compound & symmetry & system & method & remark & result \\
\hline
InGaZnO₄ quenched into the amorphous state at 270 K ps⁻¹ & - & Zn atom (bonded to 4 O; 3.90 Å from the defect) at an O vacancy (charge 0; the missing O was bonded to 2 In and 1 Zn; nearest metals Zn at 1.7 Å, In at 1.9 Å, In at 2.4 Å, Zn at 2.9 Å and Zn at 3.1 Å) & LAK on r2SCAN geometries & such values missed their lab check; a learned potential made the glass & ⁶⁷Zn NMR quadrupolar coupling parameter C_Q -27.1 MHz \\
bixbyite In2O3 & Ia-3 & Zn on In's site, charge +1, spin 1, on the In site with 6 O at a mean 2.19 Å, about C2 symmetry, nucleus: Zn with 4 O at 1.97 to 2.11 Å, part of the defect, 2.6 Å from the atom with the most spin & r2SCAN on HSE06 geometries & a lower, rearranged state exists & zinc-67 nuclear quadrupole coupling constant (NQCC) -7.96 MHz; local spin population from Voronoi analysis 0.022 electrons \\